Calculated properties

LuZnBe(PO4)F4 (I-4m2)
functional: r2SCAN
magnetization M: 0.00 μB per atom

K2PdAu2 (Cmce)
functional: optB86b-vdW
magnetization M: 0.00 μB per atom

alpha-trizinc divanadate
functional: r²SCAN+U
magnetization M: 0.00 μB per atom

LiHgBO3 (C2/c)
functional: r2SCAN
magnetization M: 0.00 μB per atom